| compound | symmetry | system | method | remark | result |
|---|---|---|---|---|---|
| reaction 22 TiSi(s) + Ti(N(CH3)2)4(g) → 11 TiSi2(s) + 8 TiC(s) + 4 TiN(s) + 12 H2(g) | - | - | r²SCAN+rVV10//rev-vdW-DF2 | this method missed its lab check, putting depositions too far uphill | ΔE_rxn (electronic) -8.14 eV; Gibbs free energy of reaction at 200 °C and 1 bar partial pressure of each gas -16.77 eV; Gibbs free energy of reaction at 300 °C and 1 bar partial pressure of each gas -17.99 eV; Gibbs free energy of reaction at 400 °C and 1 bar partial pressure of each gas -19.24 eV |
| isolated Pd adatom on the fully condensed, siloxane-capped α-quartz SiO2(0001) surface | - | - | GGA-PBEsol | the same calculation in r2SCAN+rVV10 missed its lab check on barriers | adatom migration barrier for hopping in the most favourable direction 0.064 eV |
| clean Ir(111) single-crystal surface | - | ordered monolayer of the alcohol C4H10O (R-OH → RO* + ½ H2, R = butyl), areal density 3.93 nm⁻², 1-molecule supercell | rev-vdW-DF2 | not checked against measurements; a thicker slab probably binds a little more strongly | grafting energy per molecule from the vapour onto the ungrafted surface (favourable when negative) -0.30 eV; reaction energy per unit area relative to the uncoated surface and gas-phase molecules (negative = favorable) -1.2 eV/nm² |
| a-In-Zn-O (cation ratio In:Zn = 1:3) | - | O atom (bonded to 1 In and 3 Zn; 3.13 Å from the defect) at an O vacancy holding one H (charge -1; as H on metal; the missing O was bonded to 1 In and 3 Zn; nearest metals Zn at 1.5 Å, Zn at 1.9 Å, In at 2.2 Å, Zn at 2.7 Å and Zn at 2.9 Å) | r²SCAN | not checked against measurements; a learned potential made the glass; it may ionize in a larger cell; metals trap two of the electrons, and in HSE06 such forms are almost never as stable as charge +1; without the cell's charged background, about 0.2 eV higher per unit of positive charge; with the core hole its sign may differ | initial-state chemical shift of the O 1s binding energy from its mean in the defect-free film -0.18 eV; initial-state contribution to the O 1s binding energy shift, referenced to the same atom with no defect present 0.03 eV |
| uncovered (110) face of molybdenum | - | surface Mo atom (bonded to 10 Mo, and to C of the adsorbate; 0.1 Å above the adsorbate-free surface's top heavy atom; one of 2 alike) beside intact adsorbed CH2, coverage 0.89 × 10¹⁴ cm⁻² | r²SCAN ΔSCF on r²SCAN+rVV10 geometries | - | Mo 3d5/2 core-level binding energy (CLBE, Fermi-level reference, aligned to one measured peak) 227.78 eV; ΔBE(Mo 3d5/2) vs. the substrate peak -0.12 eV; Mo 3d5/2 XPS shift due to initial-state effects, measured from the substrate's own peak 0.01 eV; final-state contribution to the Mo 3d5/2 core-level shift relative to the substrate peak -0.13 eV |
| the reaction MoO2Br2* → MoO2Br* + Br* on Si-terminated Mo3Si(110) precovered with 5.9 I per nm² | - | 1.35 nm² cell | harmonic transition-state theory on rev-vdW-DF2 | this method missed its lab check on clean surfaces' barriers; the barrier may be far too high, as the path may not begin at the reactant's lowest pose; the layer rearranges into a higher form than its reference, and a lower one may exist; only an estimate, as no saddle converged; may be too fast, as any rise to the separated fragments isn't counted | log10 of the unblocked reaction probability per gas-surface encounter at 300 °C (no blocking by the layer) -4.1 |
| O vacancy plus F close to the interface between amorphous Al2O3 and β-phase Ga2O3(-201) | - | in the amorphous Al2O3, 0.7 Å away from interface 2 | HISS | one site in one model; not checked against measurements | energy required to remove the F atom to a free neutral atom at fixed defect charge +1 6.51 eV; binding energy (positive if bound) relative to a free F atom (Fermi level at the CBM of β-Ga2O3) 5.63 eV |
| monoclinic ZrO2 | P21/c | Sc on Zr's site, charge 0, spin 1/2, about C1 symmetry, nucleus: Zr with 7 O at 2.05 to 2.26 Å, 2.26 Å from the atom with the most spin | HSE | a lower, rearranged state exists | quadrupolar coupling constant of ⁹¹Zr -29.8 MHz; electric field gradient asymmetry parameter 0.61; ∫(ρ↑ − ρ↓) dV over the atom's Voronoi cell -0.013 electrons; atomic s spin population ρs (PAW sphere) -0.002 electrons; atomic p spin population ρp (PAW sphere) -0.001 electrons; d-orbital spin population in the atom's PAW sphere -0.009 electrons |
| wet-etch step in which HF in water breaks the Si-O bond of the SiO2 cluster model Si(OH)3-OSi(OH)2F | - | 3 additional explicit water molecules, 1 M etchant, associative mechanism | LC-ωPBE-D3(BJ)/SMD//B3LYP-D4 | this method missed its lab check; the change with temperature is unreliable | log10(k_Eyring/s⁻¹) per bond at 80 °C with 1 mol/L etchant 3.8 |
| gaseous Y(OH)(OiPr)2 | - | name: hydroxodiisopropoxoyttrium | binary-encounter-Bethe (BEB) theory on G0W0 levels//ωB97X-D3(BJ) | not checked against measurements | total electron-impact ionization cross section at 10 eV 0.114 Å²; total electron-impact ionization cross section at 12 eV 1.11 Å²; total electron-impact ionization cross section at 15 eV 3.95 Å²; total electron-impact ionization cross section at 20 eV 10.2 Å²; total electron-impact ionization cross section at 30 eV 18.9 Å²; total electron-impact ionization cross section at 50 eV 26.5 Å² |
| bilayer of ZrSSe (S-Zr-Se from the bottom) on GaSe in AbbA AbC stacking | - | atomic planes listed from the bottom, A/B/C for anions, layers strained to share one in-plane unit cell | optB86b-vdW | not checked against measurements | potential step ΔV (upper minus lower vacuum) -221.9 mV |
| breakup of surface-bound SiCl2 into an adsorbed SiCl fragment and one chlorine adatom on the scandium/silicon-terminated (010) face of ScSi (c the shortest axis, b the longest) | - | - | harmonic transition-state theory on RPBE//rev-vdW-DF2 | a bond is so stretched that an adsorbate may be little more than its pieces; the saddle is mainly another motion than the bond's breaking | log10 of the reverse rate constant in s⁻¹ at 300 °C, per site at unit coverages 1.3 |
| W(001)/orthorhombic Hf0.5Zr0.5O2/W(001) stack with 6.0 extra O atoms per nm² | - | O atom (bonded to 1 Al at 1.84 Å, 2 Zr at 2.12 to 2.29 Å and 1 W at 2.31 Å; bonded to the added Al; 1.4 Å outside the electrode's outer plane that the polarization points towards) at Al on W's site (0.6 Å outside the electrode's outer plane that the polarization points towards) in a stack | r²SCAN | one small model of the interface; the stack has a lower, rebuilt form | q_Bader(O) in the ground state -1.46 e |
| wurtzite GaN | P6_3mc | (In_Ga + Mn_Ga) complex, charge -1, spin 5/2, about Cs symmetry, nucleus: Ga with 4 N at 1.90 to 1.96 Å, 3.16 Å from the atom with the most spin, mean of 2 alike | r²SCAN on HSE06 geometries | the isotropic part lacks core polarization; in a test radical the isotropic part was over 25% off the all-electron value | isotropic hyperfine parameter a(⁶⁹Ga) 9.61 MHz; b(⁶⁹Ga) (axial hf term, A∥ = a + 2b) 0.53 MHz |
| fluorine substituting for oxygen in amorphous gallium zinc oxide with Ga:Zn = 1:5 | - | in place of an O atom that was bonded to four Zn atoms at 1.90, 1.95, 1.99 and 2.06 Å | r²SCAN | a learned potential made the glass; not checked against measurements; one site in one model | Fermi level, counted upwards from the conduction band minimum, at which the ion takes two electrons and parts into a neutral O vacancy and a distant ion (charge +1) 0.40 eV |
| 4H-SiC (P63mc) with Zn on 6.25% of the Si sites (3.0×10²¹ cm⁻³) | - | periodic array of neutral dopants, site beside 4 C (hexagonal), at the undoped r2SCAN lattice, site symmetry 3m, no spin-orbit coupling | HSE06 on r²SCAN geometries | not checked against measurements; another form is close in energy, and other methods may prefer it; unreliable, as the coarse k-mesh may polarize the carriers falsely; its carriers are neither clearly free nor bound | minority-spin CBM minus majority-spin CBM 0.005 eV |
| β-Si3N4 | P63/m | B on Si's site next to Ti on Si's site, charge 0, spin 1/2, about Cs symmetry, nucleus: Si with 4 N at 1.73 to 1.76 Å, 3.21 Å from the atom with the most spin, mean of 2 alike | DD-PBE0 on HSE06 geometries | the isotropic part lacks core polarization | ²⁹Si isotropic hyperfine coupling constant 4.82 MHz; axial component b of the ²⁹Si hyperfine tensor (A∥ = a + 2b) -0.56 MHz |
| reaction Co(iPr-dad)* → Co(CH3CH(CH3)NCHCNCH(CH3)CH3)* + H* on Co/Si-terminated CoSi2(110) | - | iPr-dad: 1,4-diisopropyl-1,4-diazabutadiene | optB88-vdW//rev-vdW-DF2 | the same calculation in rev-vdW-DF2 missed its lab check; the barrier may be too low, as DFT didn't follow the whole path; the barrier may be far too high, as the path may not begin at the reactant's lowest pose | energy barrier for the surface reaction from the adsorbed initial state 0.88 eV |
| oxygen vacancy near the Al2O3/GaN(0001) interface | - | 4.8 Å into the amorphous Al2O3 from interface 1, the Ga face, (0001), of GaN against Al2O3, total charge +2, reaction: H in the O vacancy + H on a nearby anion → the vacancy + H2 | r²SCAN + transition-state theory with a kT/h prefactor | one path at one site in one model; not checked against measurements | log10 of the ZPE-corrected forward rate constant in s⁻¹ at 125 °C 1.9; log10 of the ZPE-corrected forward rate constant in s⁻¹ at 400 °C 6.6; log10(k_rev/s⁻¹) with zero-point energy correction at 125 °C 10.4; log10(k_rev/s⁻¹) with zero-point energy correction at 400 °C 11.7 |
| the reaction Ru(CH2CHCHCH2)(CO)3* → Ru(CO)3* + CH2CHCHCH2* on Ru(0001) precovered with 1.9 CH2CHCHCH2 per nm² | - | 1.59 nm² cell | harmonic transition-state theory on optB88-vdW//rev-vdW-DF2 | the same calculation in rev-vdW-DF2 missed its lab check on clean surfaces' barriers; a ligand is bound by another atom than usual; may be too fast, as any rise to the separated fragments isn't counted | 200 °C forward rate constant, log10(k/s⁻¹) 2.7; 300 °C forward rate constant, log10(k/s⁻¹) 4.5; 400 °C forward rate constant, log10(k/s⁻¹) 5.8 |
| amorphous 1:3:2 indium-gallium-zinc oxide | - | O atom (neighbours Ga at 1.93 Å (which has 4 O), Zn at 2.02 Å (4 O), Zn at 2.02 Å (4 O), In at 2.11 Å (4 O); 3.98 Å from the defect) at an O vacancy (charge 0; the missing O was bonded to 1 In, 2 Ga and 1 Zn; nearest metals In at 1.6 Å, Ga at 2.0 Å, Zn at 2.1 Å, Ga at 2.2 Å and Zn at 3.6 Å) | LAK ΔSCF on r²SCAN geometries | not checked against measurements; a learned potential made the glass | O 1s core-level shift (CLS) from the mean O binding energy in the pristine film 0.24 eV |
| W(110)/a-SiO2/W(110) stack with 1.8 extra O atoms per nm² | - | interstitial O (3.6 Å into the electrode from the electrode's outer plane; nearest its centre are O at 0.0 Å, W at 2.0 Å and W at 2.0 Å) in a stack | PBEsol on r²SCAN geometries | atoms' shifts narrowly missed their lab check; one small model of the interface; the stack has a lower, rebuilt form | defect-induced initial-state W 4f binding-energy shift for one atom 2.0 Å from the defect center (3rd highest value among 3 site types at that distance) -0.04 eV; initial-state contribution to the defect-induced W 4f binding-energy shift ΔEB of an individual atom 2.0 Å from the defect center (algebraically 2nd highest of 3 distinct shifts at that distance) 0.04 eV; initial-state W 4f binding-energy shift caused by the defect (mean over 2 atoms 2.0 Å from the defect's centre, the highest in value of 3 sorts there) 0.27 eV; initial-state contribution to the defect-induced W 4f binding-energy shift of an atom 2.6 Å from the defect's center 0.13 eV; initial-state contribution to the defect-induced W 4f binding-energy shift of an atom 2.7 Å from the defect's center 0.07 eV; initial-state contribution to the defect-induced W 4f binding-energy shift of an atom 3.2 Å from the defect's center -0.02 eV |
| oxidation of the Si–Ge bond in the SiGe cluster model SiH(GeH3)(OH)-GeH3 by H2SO5 in aqueous solution | - | 3 extra explicit H2O, preassociated etchant at 1 mol/L, multistep oxidation | LC-ωPBE-D3(BJ)/SMD//B3LYP-D4 | this method missed its lab check | G(reactant complex) − G(separated reactants) at 25 °C 12.8 kJ mol⁻¹; Gibbs energy of activation for TS1 measured from the separated reactants (Si-O formation and H transfer, 25 °C) 59.6 kJ mol⁻¹; free-energy difference at 25 °C (first intermediate, an adduct, minus separated reactants) 51.0 kJ mol⁻¹; G_rel of the 2nd TS (H transfer, 25 °C, reference: reactants at infinite separation) 52.4 kJ mol⁻¹; relative free energy at 25 °C of the adduct formed as the second intermediate, with the sum of the isolated reactants set to zero 45.2 kJ mol⁻¹; Gibbs energy of the third transition state relative to the separated reactants (Si-O forms, Ge-O forms, Si-Ge breaks, O-O breaks and H transfer, 25 °C) 109.7 kJ/mol |
| RhAl | Pm-3m | K_Rh center | optB86b-vdW on r²SCAN geometries | not checked against measurements; may not be converged with the cell's size | dissolution energy of K with elemental bulk K and Rh as reference states 6.62 eV |